First-principles data

[TASK] fluorine interstitial close to the amorphous Al₂O₃/amorphous InGaZn₄O₇ interface, 7.0 Å deep in a-InGaZn₄O₇ from interface 1, coordination 1 In + 1 Zn (q = +1), 1 In + 1 Zn (q = -1) (remark: one site in one model; shallow levels aren't counted; a charge that is stable in HSE06 wasn't tried in r2SCAN): lowest-formation-energy charge state with the Fermi level at the valence band edge of amorphous InGaZn₄O₇ = 1 e, thermodynamically stable charge state for E_F at the a-InGaZn₄O₇ CBM = -1 e